Task: estimate the SCAN+rVV10 result for the (100) tetragonal Fe1 Ga1 Pt2 surface (No. 139) (film thickness 3.9 Å) (remark: doubtful).
Answer: spin polarisation near the Fermi level -46.47 %

Q: What does r2SCAN give for the (110) tetragonal Ag8 Sb1 surface (No. 139) (film thickness 12.3 Å)?
A: The mean nearest-neighbor separation is 2.862 angstrom, the distance between the top and bottom atomic planes of the slab is 10.27 angstrom and the shortest nearest-neighbor distance is 2.840 angstrom.

Task: estimate the LDA result for a sheet of AuPS2 (Pm) (1 layer).
Answer: calculated E_gap 0.69 eV

Q: What does PBEsol+D3 give for a freestanding sheet of monoclinic As1 Cl1 Se1 (No. 12) (2L)?
A: The me* is 0.24 m0.